DFT results

AsCl$_{3}$ (R-3) / rev-vdW-DF2 / computed VBM–CBM gap: 3.37 eV
Co3Pt (I4/mmm), -4.5% uniaxial strain along [001] / DFT-PBEsol / ⟨ε$_{⊥}$⟩: 1.805 %
Fe$_{5}$Al$_{3}$ intermetallic (Cmmm), +1.5% uniaxial strain along [001], other dimensions held / DFT-PBEsol / N(E) within ~0.2 eV of E$_{F}$: 0.999 states/eV per atom / spin polarization ratio near the Fermi energy: -30.14 % / maximum site-projected spin moment: 2.038 Bohr magnetons / energy relative to the unstrained structure: 2.955 meV/atom / uniaxial tensile stress (negative in compression): 5.585 GPa
ScHI$_{2}$ (R3m) / LDA+U / electron effective mass: 1.03 m_e
rock-salt InN (Fm-3m) / rSCAN / computed VBM–CBM gap: 0.44 eV; vs experiment: InN (phase not stated): band gap 0.7 eV (298 K, low doping, approximate)
Ge4SeTe3 (Cm), -1.2% biaxial strain in the (001) plane / DFT-PBEsol (remark: doubtful: the gap is so narrow that the bands may be inverted) / electron effective mass: 0.14 m_e
BaPd$_{2}$O$_{4}$ (barium palladium oxide) (P2$_{1}$/m) / mBEEF / direction-averaged hole mass m$_{h}$ (harmonic mean): 0.993 m_e
Pt$_{2}$Al intermetallic (Pnma), +1.5% biaxial strain in the (100) plane / DFT-r2SCAN / N(E) within ~0.4 eV of E$_{F}$: 0.353 states/eV per atom / energy relative to the unstrained structure: 6.765 meV/atom / mean biaxial stress (tension positive): 4.904 GPa